Computed values

r²SCAN gives Ti₂MnFeRuCu [P4/nmm, no. 129] a largest atom-resolved magnetic moment of 3.71 μ_B, a magnetic polarization J of 0.08 T, an unsigned degree of spin polarisation at EF of 22 % and a magnetic energy difference ΔE = E_other − EFM (lowest-energy other order) of -134 meV per magnetic atom. r²SCAN predicts that ScTa₃Fe₇Ni [P3m1, no. 156] has a largest atom-resolved magnetic moment of 2.61 μ_B, a magnetic polarization J of 1.05 T, an unsigned degree of spin polarisation at EF of 4 % and a magnetic energy difference ΔE = E_other − EFM (lowest-energy other order) of 8 meV per magnetic atom. r²SCAN predicts that Sr3TaO5 [P-3] has a largest atom-resolved magnetic moment of 0.06 μ_B, a magnetic polarization J of 0.01 T and an unsigned degree of spin polarisation at EF of 7 %. r²SCAN predicts that CoGaB [Immm, no. 71] (remark: the magnetic order is undecided) has a largest atom-resolved magnetic moment of 0.52 μ_B, a magnetic polarization J of 0.00 T, an unsigned degree of spin polarisation at EF of 0.00 % and a magnetic energy difference ΔE = E_other − EFM (lowest-energy other order) of -4 meV per magnetic atom.